We ran PBE0-D3(BJ)/SMD//B3LYP-D4 with no outer waters on the aqueous conversion of [Ru(C2H7NO)(OH)(H2O)4]⁺ (octahedral, singlet, ligand bound by 1 amine N, protonated at alcohol O) to [Ru(C2H6NO)(H2O)4]⁺ (octahedral, singlet, ligand bound by 1 alcohol O and 1 amine N) (balanced by liquid water; ligand, in any protonation state: ethanolamine) (remark: not checked against measurements) and found that its standard Gibbs energy change (ΔG°, 25 °C) is -6.5 kJ/mol. When a free-standing (100) film of 6 cation layers cut from polar orthorhombic (Pca21) Hf0.5Zr0.5O2 (polar axis c, Hf and Zr in alternate planes, 1×2 cell, bare, doped with 1 Mg for Hf and 1 O vacancy per 51 Å² cell, dopants in the outermost cation layer at the face with the lower vacuum level before doping) is calculated with r2SCAN+rVV10 (remark: this method missed its lab check; the doped film is only metastable with the dopants in the middle; includes a rearrangement of a face with the dopants in the middle), the E_seg relative to the middle of the film (negative means favorable) is -1.370 eV per Mg. We ran RPBE on r2SCAN geometries on interstitial Pd in MoC (P-6m2) (remark: not checked against measurements; it pushes an atom of C off its site) and found that its heat of solution of Pd from bulk palladium is 9.25 eV. When Bi on Si's site next to Pt on Si's site in diamond cubic Si (Fd-3m) (net spin 1 μB at charge 0 and 0 μB at charge -1, in a metastable form at charge -1) is calculated with HSE06 + one-dimensional multiphonon theory (remark: the spin is unsure; from an extrapolated curve; other routes probably dominate; such values missed their lab check badly, and real capture can be far faster), the direct nonradiative multiphonon electron capture cross section at room temperature, initial charge state 0 is 8.1e-17 cm², the direct nonradiative multiphonon electron capture cross section at T = 150 K, initial charge state 0 is 1.2e-17 cm², the direct nonradiative multiphonon electron capture cross section at T = 450 K, initial charge state 0 is 2.2e-16 cm², the electron trapping coefficient at room temperature via direct multiphonon emission, trap charge state 0 prior to capture is 1.7e-09 cm³/s and the activation energy of the electron capture cross-section near 300 K, charge state 0 is 0.07 eV.